Computed values

## hafnium disilicide (HfSi2) [#63], site-exchange disorder, degree of long-range order η = 0.76, 1 for perfect order, 0 for a random alloy
DFT-PBEsol results
remark: the lattice partly rebuilt itself on relaxing
closest Hf···Hf contact: 2.70 angstrom
smallest separation between any hafnium atom and its nearest silicon neighbour: 2.51 angstrom
closest Si···Si contact: 2.26 angstrom